Compound  Space group  System  Theory  Remark  Result
amorphous Ga-Zn-O with Ga:Zn = 2:1  -  O atom (bonded to 2 Ga and 1 Zn; 2.85 Å from the defect) at interstitial H (charge -1; as a hydroxyl; nearest metals Ga at 2.5 Å, Zn at 2.5 Å, Zn at 2.5 Å, Ga at 3.0 Å and Ga at 3.0 Å)  LAK on r2SCAN geometries  such values missed their lab check; a learned potential made the glass; metals trap two of the electrons; includes a lasting rearrangement of the glass  NQCC C_Q for ¹⁷O 4.63 MHz
AlN  P63mc  Al primary knock-on atom (PKA), wurtzite (B4), 4-fold coordinated by N, 192-atom box at 0 K, initial momentum tilted about 3° from [10-10] and 59° from the bond vector toward a neighbor, with the N atom 3.6 Å ahead lying 0.5 Å off the recoil axis, one simulation with 97.2 eV transferred to the struck atom  r²SCAN  not checked against measurements  stored energy of the relaxed damage 11.48 eV
4H-SiC  P63mc  Al on Si's site next to interstitial F, 4H polytype, charge -1, spin 1/2, on the hexagonal site of Si, about C1 symmetry, nucleus: Al with 1 F at 1.77 Å and 3 C at 1.94 to 1.99 Å, part of the defect, 2.44 Å from the atom with the most spin  r2SCAN on HSE06 geometries  this charge is never the stable one; the isotropic part lacks core polarization  a_iso(²⁷Al) -15.1 MHz; b(²⁷Al) = (A_∥ − A_iso)/2 6.27 MHz
gas-phase abstraction ScCp2Cl + CH3 → ScCp2 + CH3Cl  -  -  PBE0-D3(BJ)//ωB97X-D3(BJ)  the same calculation in ωB97M-V missed its lab check on transition metals' reaction enthalpies  enthalpy change from reactants to products at 298 K 127.4 kJ mol⁻¹
perovskite polymorph of BaTiO3  -  (001) film clamped to the lattice of LaNiO3, space group P4mm, pseudocubic axes a ≤ b, single domain at 0 K and fixed strain  GGA-PBEsol  the same calculation in r2SCAN+rVV10 missed its lab check; the cell is polar, so this may be a frozen ferroelectric's response  mean static dielectric constant ε_0 34.9; out-of-plane ε(0) 17.2; total (electronic + ionic) dielectric constant along a 43.7; static dielectric tensor component ε_bb 43.7; static k value in the c direction 17.2
zinc-blende SiGe  -  Ga_Si-Ga_Si complex, an ordered alloy, charge -1, spin 1/2, about C2v symmetry, nucleus: Ge with 3 Si at 2.39 to 2.40 Å and 1 Ga at 2.45 Å, 3.92 Å from the atom with the most spin, mean of 2 alike  r2SCAN on HSE06 geometries  the cell is far too small for this state  N↑ − N↓ in the atom's Voronoi cell 0.046 electrons
bare InP(110)  -  band of the Mo-P stretch of P bonded to three In and Mo (mixed with the motion of the slab's own bonds; one mode per cell) at the reacting site after the step MoO2Cl2 → MoO2Cl* + Cl*, 1.5 nm² surface cell  GGA-PBEsol  the product may have lower forms  mean length of the bonds involved in the stretch 2.349 Å
otherwise H-saturated Si(110)  -  reaction SiHCl3(g) → SiCl3* + H* (dissociative adsorption) at two top atoms that face each other across a trough (bare Si and bare Si), 1.25 nm² supercell  rev-vdW-DF2//r2SCAN+rVV10  not checked against measurements  pre-reaction adsorption energy, negative when bound -0.31 eV; reaction energy relative to the separated reactants -2.33 eV
non-crystalline Ta2O5 with 4.7 surface OH per nm²  -  reaction O-H* + O-Hf(NEtMe)3* → (O)2Hf(NEtMe)2* + HNEtMe (later ligand exchange; following O-H* + Hf(NEtMe)4 → O-Hf(NEtMe)3* + HNEtMe; the grafted Hf is bonded to one O and one OH of the surface), 1.27 nm² supercell  r2SCAN+rVV10  not checked against measurements; may be largely strain; one patch of a glass that a learned potential made  energy change of reaction, final state = separated products -0.22 eV; E_rxn, adsorbed final state, no desorption -1.18 eV; energy required to desorb the gaseous product 0.96 eV
the reaction Mo(PF3)6* → Mo(PF3)5* + PF3* on Si-terminated tetragonal MoSi2(112) precovered with 1.8 PF3 per nm²  -  1.65 nm² cell  optB88-vdW//rev-vdW-DF2  the same calculation in rev-vdW-DF2 missed its lab check on clean surfaces' barriers; counts from the reactant's rearranged layer  apparent activation barrier, referenced to the gas-phase reactant 0.16 eV; coverage-induced shift of the transition-state energy from its clean-surface value, both relative to the gas phase -0.35 eV
TiC  Fm-3m  vacancy-mediated migration of La, replacing titanium, with a titanium-site vacancy as its partner  r²SCAN  -  net atomic charge of La from Bader analysis, lowest-energy state 1.32 e; La magnetic moment in the lowest-energy configuration 0 μ_B; ground-state relaxation volume 9.6 Å³; shortest La-C distance in the lowest-energy state 2.40 Å; shortest La-Ti distance in the lowest-energy state 2.99 Å
Al(CH3CH(CH2)CH3)2(acac) adsorbed on Al-terminated NiAl(100)  -  acac: acetylacetonate  detailed balance with unit sticking on r2SCAN+rVV10//rev-vdW-DF2  the same calculation in rev-vdW-DF2 missed its lab check on binding energies  log10 of the desorption rate constant in s⁻¹ at 200 °C -19.1; log10 of the desorption rate constant in s⁻¹ at 300 °C -12.0; log10 of the desorption rate constant in s⁻¹ at 400 °C -7.1
amorphous HfO2 with 6.7 OH per nm²  -  surface Hf atom (bonded to 6 O, and to N of the adsorbate; 3.2 Å below the adsorbate-free surface's top heavy atom) beside intact adsorbed HNEtMe, coverage 0.84 per nm²  PBEsol ΔSCF on r2SCAN+rVV10 geometries  its lab check passed, but had no case like this; one small patch, and a learned potential made the glass; less sure for a transition metal in a compound  Hf 4f7/2 binding energy shift relative to the substrate peak 0.19 eV
OH-terminated α-cristobalite SiO2(101) with 4.9 single Si-OH groups per nm²  -  band of the O-H stretch of weakly hydrogen-bonded OH bonded to Si (2 modes per cell) at the reacting site after the step O-SiMe3* + HfCl4 → O-HfCl3* + SiMe3Cl (earlier: SiMe3(NMe2) binds at O-H and loses NMe2 as HNMe2), 1.6 nm² surface cell  r2SCAN+rVV10  such values missed their lab check in r2SCAN+rVV10; the product may have lower forms  ω_harm (intensity-weighted mean) 3777 cm-1; ω_harm (D in place of H) 2752 cm-1
Hf(CH3O)(MeCp)2(NH2) adsorbed on Hf/N-terminated HfN(100)  -  -  optB88-vdW//rev-vdW-DF2  the same calculation in rev-vdW-DF2 missed its lab check  formation energy w.r.t. Hf(s) + CH4(g) + H2O(g) + NH3(g) + H2(g) 6.67 eV
single W adatom on a coherently strained Zn bilayer on a substrate of Cu(111)  -  -  transition-state theory on r2SCAN+rVV10  not checked against measurements; the adatom is metastable, as it's lower once it enters or rearranges the surface; functionals disagree on its spin; the added element's arrangement is assumed  single-path hopping rate in the most favorable direction at 25 °C 1.5 s⁻¹; single-path hopping rate in the most favorable direction at 100 °C 490 s⁻¹; single-path hopping rate in the most favorable direction at 250 °C 360000 s⁻¹; single-path hopping rate in the most favorable direction at 400 °C 1.4e+07 s⁻¹
ligand redistribution RhCl(PF3)2(g) + SiH(CH3)3(g) → RhH(PF3)2(g) + SiCl(CH3)3(g)  -  -  transition-state theory with Eckart tunneling on PW6B95-D3(BJ)//ωB97X-D3(BJ)  not checked against measurements; one step's saddle wasn't found in DFT; overstated, as the saddle lies below the reactants  log10(k_∞/cm³ molecule⁻¹ s⁻¹) at 100 °C -9.5; log10(k_∞/cm³ molecule⁻¹ s⁻¹) at 200 °C -9.7; log10(k_∞/cm³ molecule⁻¹ s⁻¹) at 300 °C -10.4; log10(k_∞/cm³ molecule⁻¹ s⁻¹) at 400 °C -11.1
gas-phase transition state leading from RhCl3 and Si2H6 to the oxidative-addition product Rh(SiH3)2Cl3  -  reaction path with spin multiplicity 3, step 2 of 2  ωB97X-D3(BJ)  -  Si···Si separation for the bond broken by the reaction 2.54 Å; Mayer bond order of the silicon–silicon bond that breaks during the reaction 0.48; Rh···Si separation for the shorter bond made in the reaction 2.36 Å; MBO of the shorter Rh–Si bond formed by the reaction 0.67; internuclear distance R(Rh–Si) for the longer bond formed on going from reactants to products 2.45 Å; MBO of the longer Rh–Si bond formed by the reaction 0.65
the aqueous half-reaction [CeF2(H2O)6]²⁺ + e⁻ ⇌ [CeF2(H2O)6]⁺  -  -  r2SCAN-D4/SMD//B3LYP-D4 with 12 explicit outer waters  the method's mean absolute error on like measurements is 0.30 V; Ce's f orbital was held fixed, which can move it by several kJ/mol  standard reduction potential vs. SHE 0.76 V
InMe3 adsorbed on bare diamond(100), with symmetric dimers (2×1)  -  coverage 0.99 per nm², reacted: split into InCH3 (on C) and 2 × CH3 (on C), 2 In-C bonds opened  r2SCAN+rVV10  -  Bader charge of the adsorbate, summed over its original atoms 0.89 e; E_vac(after adsorption) − E_vac(before adsorption) -1.22 eV
ZrB2  P6/mmm  dissolved Fe, rich limits set by the pure elements or spontaneous vacancies, ignoring other compounds  optB86b-vdW on r2SCAN geometries  the same calculation in r2SCAN missed its lab check; may not be converged with the cell's size; this route is in doubt  equilibrium activation energy Q for diffusion via Zr vacancies in the Zr-rich limit, measured from its lowest-energy site 11.69 eV; Q (V_Zr mechanism, equilibrium, B-rich, from the most stable site) 6.82 eV
amorphous In-Ga-Zn-O (In:Ga:Zn = 2:1:2)  -  In atom (neighbours O at 2.05, 2.17, 2.17 and 2.28 Å; H at 1.77 Å; nearest metal Zn at 2.99 Å; 1.77 Å from the defect) at an O vacancy with one H 2.2 Å away (charge -1; as H on metal; the missing O was bonded to 3 In and 1 Ga; the metals nearest to the vacant site are Ga at 1.6 Å, In at 2.2 Å, In at 2.5 Å, In at 2.5 Å and Ga at 3.4 Å)  r²SCAN  not checked against measurements; a learned potential made the glass; it may ionize in a larger cell; metals trap two of the electrons, and in HSE06 such forms are almost never as stable as charge +1; without the cell's charged background, about 0.2 eV higher per unit of positive charge; with the core hole its sign may differ  In 1s BE shift (initial state only) vs. mean In BE of the defect-free film 0.13 eV; initial-state ΔBE(In 1s) vs. the same atom without the defect 0.52 eV
amorphous In2O3 (a-In2O3)  -  In atom (with a share of the trapped electrons; neighbours O at 2.21, 2.23, 2.26, 2.26 and 2.53 Å; nearest metal In at 3.12 Å; 1.76 Å from the defect) at an O vacancy (charge 0; the missing O was bonded to 4 In; nearest metals In at 1.8 Å, In at 1.9 Å, In at 2.2 Å, In at 2.9 Å and In at 3.5 Å)  r²SCAN  a learned potential made the glass; it may ionize in a larger cell  excess s-electron population in the atomic sphere over that of the same atom in the absence of the defect 0.10
In2O3 in the Ia-3 structure with 1.56% substitution of In by Ta (4.8×10²⁰ cm⁻³)  -  periodic neutral impurity centers of point group 2, first coordination shell of 6 O, pristine r2SCAN lattice vectors, non-SOC calculation  TASK on r2SCAN geometries  not checked against measurements; another form is close in energy, and other methods may prefer it  dopant-induced VB edge shift (host-core reference) -0.036 eV; remaining spectral weight at the top of the valence band 92 %; percentage contribution of tantalum to the valence band maximum (VBM) 0.0 %; ΔE_CBM (doped minus undoped, host cores aligned) -0.047 eV; unfolded spectral weight of the conduction band minimum 99 %; Ta contribution to the conduction band minimum 0.4 %
interstitial K in amorphous Y2Si2O7  -  charge +1 e, most stable site in each amorphous cell, cell-averaged  r²SCAN  a learned potential made the glass  Bader charge on the K atom 0.85 e; total magnetic moment 0.0 μ_B
zinc-blende ZnS  F-43m  Pd_Zn defect  HSE  less sure for a partly filled d or f shell; the host's gap may be too narrow  (+/0) charge transition level above the VBM 0.48 eV; donor ionization energy (+/0) 2.90 eV; acceptor ionization energy (0/-) 1.65 eV; (0/-) charge transition level below the CBM 1.72 eV
slab model of the monoclinic Hf0.5Zr0.5O2 (-111) surface (P21/c, free-standing, 6 cation layers)  -  Hf and Zr on alternating cation planes, unpassivated surfaces, 2 Y_Hf and 1 V_O per 44 Å² supercell, dopants in the next-to-outermost cation layer  r2SCAN+rVV10  not checked against measurements; includes a move of the O vacancy to the surface  mean change on doping in the bond vectors of cation layer 1, counted from the face near the dopants 0.81 Å; mean change on doping in the bond vectors of cation layer 2, counted from the face near the dopants 0.42 Å; mean change on doping in the bond vectors of cation layer 3, counted from the face near the dopants 0.18 Å; mean change on doping in the bond vectors of cation layer 4, counted from the face near the dopants 0.09 Å; mean change on doping in the bond vectors of cation layer 5, counted from the face near the dopants 0.05 Å; mean change on doping in the bond vectors of cation layer 6, counted from the face near the dopants 0.03 Å
unfunctionalized (0001) face of hexagonal La2O3  -  C atom (bonded to 3 H and N; one of 8 alike) of intact adsorbed Hf(NMe2)4, adsorbed at a surface density of 0.83 × 10¹⁴ per cm²  PBEsol ΔSCF on r2SCAN+rVV10 geometries  not checked against measurements; a little less sure, as it converged slowly  core-level C 1s binding-energy shift relative to C bonded to 3 H and N in gaseous Hf(NMe2)4, a mean over 8 such atoms -0.89 eV
perovskite BaZrO3 with 1 Y for Zr and 1 F for O in 8 formula units  -  lowest arrangement found, stress-free, space group Cm, pseudocubic axes a ≤ b ≤ c, single domain at 0 K and fixed strain  r2SCAN+rVV10 with PBEsol's Born charges and ε∞  not checked against measurements; the cell is polar, so this may be a frozen ferroelectric's response  ΔD/(ε_0 ΔE) along a between E = ±1 MV/cm 46.8; P(1 MV/cm) − P(0) along a in the stiffer sense 4.03 μC cm⁻²; a-axis stored energy density U at 1 MV/cm for the stiffer polarity 1.99 J/cm³; change in a-axis polarization from 0 to 1 MV/cm for the field polarity with the larger response 4.08 μC cm⁻²; capacitive energy density at an a-axis electric field of 1 MV/cm with the softer polarity 2.03 J/cm³
ZnInGaO4  R3m  Mn_Zn defect, ordered approximant, q = +1 defect with 4 unpaired e⁻, 1E20 defects/cc, free-carrier scattering not included  PBEsol (partly with r2SCAN force constants) + T-matrix and Boltzmann transport  the same calculation in r2SCAN missed its lab check on dopants that give free carriers; the defect's scattering is probably a little low; leaves out scattering by the defect's spin or reorientation; the real, disordered material conducts heat much less well  average defect scattering rate of 0.5 THz phonons from the force-constant difference alone 0.013 ns⁻¹; average defect scattering rate of 1 THz phonons from the force-constant difference alone 0.23 ns⁻¹; average defect scattering rate of 1.5 THz phonons from the force-constant difference alone 1.5 ns⁻¹; average defect scattering rate of 2 THz phonons from the force-constant difference alone 5.6 ns⁻¹; average defect scattering rate of 3 THz phonons from the force-constant difference alone 60 ns⁻¹; average defect scattering rate of 4 THz phonons from the force-constant difference alone 36 ns⁻¹
gaseous GaMeBr2  -  name: dibromo(methyl)gallium  binary-encounter-Bethe (BEB) theory on G0W0 levels//ωB97X-D3(BJ)  not checked against measurements  total electron impact ionisation cross-section at 12 eV 0.634 Å²; total electron impact ionisation cross-section at 15 eV 2.84 Å²; total electron impact ionisation cross-section at 20 eV 6.50 Å²; total electron impact ionisation cross-section at 30 eV 10.9 Å²; total electron impact ionisation cross-section at 50 eV 14.0 Å²; total electron impact ionisation cross-section at 70 eV 14.4 Å²
wurtzite ZnO with Li on 8.33% of the cation sites and Y on 8.33% of the cation sites  -  stress-free, one quasi-random Zn40Li4Y4O48 cell, uniform polarization reversal through the layered hexagonal structure  r²SCAN  not checked against measurements  polarization switching barrier 70.8 meV per formula unit; energy of the switched state relative to the initial state, with the dopant sites unchanged -4.2 meV per formula unit; ferroelectric polarization P_s along c, half of the total reversal 2P_s 74.0 μC cm⁻²